Calculated properties

According to ωB97M-V/SMD//B3LYP-D4, the third transition state in the aqueous cleavage of the Ga-O bond of Ga(OH)F(H2O)-OGa(OH)2(H2O) (a cluster model of Ga2O3) by H2O2 (keeping its O-O bond) (3 further explicit waters, etchant at 1 mol/L, a path on which the metal first binds the new group; at this point: Ga-O breaks and H transfer) has a Ga-O Wiberg bond order (bond to the leaving group) of 0.11, an IAO partial charge of the central Ga of 1.37 e and an IAO partial charge of the leaving oxygen atom of -0.83 e.